DFT results

BaCdAsF (100) in P4/nmm, No. 129, thickness t = 6.6 Å | GGA-PBEsol | surface energy σ 0.70 J/m²
ScPtGa (010) in Pnma, No. 62, thickness t = 6.5 Å | HISS+SOC (remark: doubtful: it includes the strain energy of another functional's geometry) | surface energy σ 1.84 J/m²